{"formula": "HfO2", "sg": "Pca21", "case": "C migration by the interstitial mechanism, path: the lowest for long-range travel along one line, charge -2", "xc": "r2SCAN", "remark": "a rival form or path lies close; not checked against measurements", "migration barrier at a hydrostatic volumetric strain of -1.5% [eV]": 1.192, "migration barrier at a hydrostatic volumetric strain of +1.5% [eV]": 1.000, "E_m under [100] uniaxial stress at -1% strain [eV]": 1.122, "E_m under [100] uniaxial stress at +1% strain [eV]": 1.071}
{"formula": "aqueous H2O2 etch step on an oxidized Nb nitride surface (cluster NbO(OH)2-NHNbO(OH)2, Nb-N bond broken, O-O bond kept)", "case": "explicit solvation by 3 further H2O, 1 mol dm⁻³ etchant, mechanism in which the metal first coordinates the new ligand", "xc": "LC-ωPBE-D3(BJ)/SMD//B3LYP-D4", "remark": "this method missed its lab check; rough, as its top isn't a saddle; the metal has fewer neighbors than in many solids, so may react far more easily than its film; the metal may hold too few waters; ωB97M-V's barriers on metals are below measured ones; forms with a further bridge, which can be much lower, were left out", "effective activation Gibbs energy at 25 °C (maximum rise above the lowest preceding minimum, reactants and off-path minima included) [kJ/mol]": 39.9, "log10 k (Eyring, per bond, k in s⁻¹, 25 °C, 1 M etchant)": 5.8}
{"formula": "bare CoSi2(111), ending in a Si-Co-Si trilayer", "case": "P atom (bonded to 3 H, and to Co of the surface) of intact adsorbed PH3, coverage 0.91 per nm²", "xc": "r2SCAN+rVV10", "P–H bond length [Å]": 1.42, "bond length between adsorbate P and surface Co [Å]": 2.15, "z − z(top heavy atom of the adsorbate-free surface) [Å]": 1.8}
{"formula": "F on O's site in amorphous In-Ga-Zn oxide (In:Ga:Zn = 3:1:2)", "case": "at an O site originally bonded to Ga at 1.80 Å, In at 2.07 Å, In at 2.24 Å, Fermi level at the conduction band minimum, against ½F2 and ½O2", "xc": "HSE06 (relaxed in HSE06)", "remark": "a learned potential made the glass; not checked against measurements; one site in one model", "formation energy of the defect in the +1 charge state [eV]": -1.22}
{"formula": "amorphous SiO2 surface bearing 4.1 OH groups per nm²", "case": "MoCl5 adsorbed on a full inhibitor layer of (dimethylamino)trimethylsilane (bound by SiMe3(NMe2) + H* → SiC3H9* + C2H7N; 2.8 per nm²), 1.45 nm² surface unit cell, gas-phase pressure of 10 Pa", "xc": "transition-state theory on HSE06-D3(BJ)//r2SCAN+rVV10", "remark": "not checked against measurements; one patch of a glass that a learned potential made; the slab has a lower form; with estimated vibrations", "log10(equilibrium coverage) of the molecularly adsorbed species at 400 °C, as a fraction of sites and with reactions neglected": -8.1}
{"formula": "the gas-phase ligand exchange GeCl4 + BH3 → GeHCl3 + BH2Cl", "xc": "ωB97X-D3(BJ)", "entropy of the singlet transition state relative to the separated reactants at 298 K and 1 bar [J/(mol K)]": -136.0, "ΔZPE‡ (singlet, relative to separated reactants) [kJ/mol]": 13.2}
{"formula": "amorphous In-Ga-Zn oxide (In:Ga:Zn = 1:3:6)", "case": "Ga atom (bonded to 4 O; 3.65 Å from the defect) at interstitial H (charge -1; as a hydroxyl; nearest metals Ga at 2.4 Å, Zn at 2.6 Å, In at 2.7 Å, In at 2.7 Å and Zn at 3.0 Å)", "xc": "HSE06 on r2SCAN geometries", "remark": "such values missed their lab check; a learned potential made the glass; metals trap two of the electrons, and in HSE06 such forms are almost never as stable as charge +1", "⁷¹Ga quadrupolar coupling constant C_Q [MHz]": 23.9}
{"formula": "interstitial H near the interface of amorphous Hf0.5Zr0.5O2 on amorphous SiO2", "case": "4.5 Å into the amorphous Hf0.5Zr0.5O2 from interface 1, bonded to 1 O at charge +2, bonded to 1 Hf + 1 Zr at charge -2, Fermi level at the VBM of amorphous Hf0.5Zr0.5O2, against H2 molecules", "xc": "HSE06", "remark": "one site in one model; its depth differs with its charge; not checked against measurements", "formation energy, charge state -1 [eV]": 4.26}
{"formula": "gaseous Ru(NMe2)3⁺", "case": "singlet, cation of: tris(dimethylamido)ruthenium", "xc": "r2SCAN-D4//ωB97X-D3(BJ)", "E_el(S = 1) − E_el(S = 0) [eV]": 0.20}
{"formula": "freestanding (101)-oriented Hf0.5Zr0.5O2 thin film 4 cation layers thick, cut from the ferroelectric orthorhombic Pca2_1 phase", "case": "polar axis: c, ordering: alternate Hf and Zr planes, adsorbates per 37 Å²: 1 OH⁻ on positive face, 1 H⁺ on negative face", "xc": "HSE06 on r2SCAN+rVV10 geometries", "remark": "not checked against measurements; sensitive to the arrangement of H", "ΔE_vac (P+ surface minus P− surface) [eV]": -0.16, "ionization energy shift with respect to the bare film (referenced to the bulk band edge, average of both faces) [eV]": -0.10}
{"formula": "Si", "case": "O–vacancy defect pair (O_i–V_Si), charge +1, spin 1/2, about C2v symmetry, nucleus: Si with 4 Si at 2.35 to 2.37 Å, 3.63 Å from the atom with the most spin, mean of 4 alike", "xc": "r2SCAN on HSE06 geometries", "atomic spin population (Voronoi partitioning) [electrons]": 0.017}
{"formula": "Sr2Pb3", "sg": "P4/mbm, #127", "case": "cell and coordinates from the r²SCAN meta-GGA", "xc": "r2SCAN", "Sharvin conductance per unit area through the (001) plane [×10¹⁵ S/m²]": 0.268, "Sharvin conductance per unit area through the (100) plane [×10¹⁵ S/m²]": 0.342, "Sharvin conductance per unit area through the (110) plane [×10¹⁵ S/m²]": 0.322, "Sharvin conductance per unit area through the (101) plane [×10¹⁵ S/m²]": 0.346, "Sharvin conductance per unit area through the (111) plane [×10¹⁵ S/m²]": 0.354}
{"formula": "Cu", "sg": "Fm-3m, #225", "case": "In on Cu's site at the intrinsic stacking fault on (111)", "xc": "r2SCAN", "remark": "not checked against measurements", "E_seg at the site nearest the fault plane, negative for binding [eV]": -0.068}
{"formula": "gas-phase dissociative electron attachment e⁻ + AlCl(OMe) → Al(OMe) + Cl⁻", "xc": "ωB97M-V//ωB97X-D3(BJ)", "remark": "not checked against measurements", "thermochemical threshold at 0 K [eV]": -0.78}
{"formula": "gas-phase ion-pair formation e⁻ + AlMe2(OSiH3) → AlMe2⁺ + SiH3O⁻ + e⁻", "xc": "PBE0-D3(BJ)//ωB97X-D3(BJ)", "remark": "not checked against measurements", "thermochemical threshold at 0 K [eV]": 8.77}
{"formula": "elementary step AlCl2* + * → AlCl* + Cl* on Mo(321)", "xc": "r2SCAN+rVV10//rev-vdW-DF2", "remark": "the same calculation in rev-vdW-DF2 missed its lab check", "reaction barrier measured from the adsorbed reactant [eV]": 0.10}